KCaB<sub>3</sub>O<sub>3</sub>F<sub>6</sub> (space group No. 188) / r²SCAN0 / calculated least direct gap 9.06 eV / density 2.55 g/cm³ / energy above competing phases 78 meV/atom
K<sub>2</sub>ZnO<sub>2</sub> (space group No. 72) / HSE06 / calculated least direct gap 3.71 eV
KSbS3 (space group Pc) / HSE06 / calculated least direct gap 1.94 eV
quadruple perovskite YCu<sub>3</sub>Fe<sub>4</sub>O<sub>12</sub> (space group No. 204) / r²SCAN+U / calculated least direct gap 0.97 eV
BaMg2Sb2 (space group P-3m1) / HSE06 / calculated least direct gap 2.12 eV
Na<sub>2</sub>LiAs (space group No. 216) / r²SCAN+rVV10 / calculated least direct gap 1.48 eV
zinc aluminum telluride (space group No. 7) / HSE06 / calculated least direct gap 2.52 eV
Hg<sub>5</sub>O<sub>3</sub>Br (space group No. 2) / HSE06 / calculated least direct gap 1.92 eV
Cu<sub>2</sub>FeTiS<sub>4</sub> (space group No. 115) / HSE06 / calculated least direct gap 1.15 eV / density 3.86 g/cm³
K2RuO4 (space group P-62m) / HSE06 / calculated least direct gap 2.76 eV
LiBa<sub>4</sub>B<sub>3</sub>N<sub>6</sub> (space group No. 229) / HSE06 / calculated least direct gap 3.74 eV
Ba<sub>4</sub>XeF<sub>14</sub> (space group No. 87) / HSE06 / calculated least direct gap 4.16 eV / density 5.33 g/cm³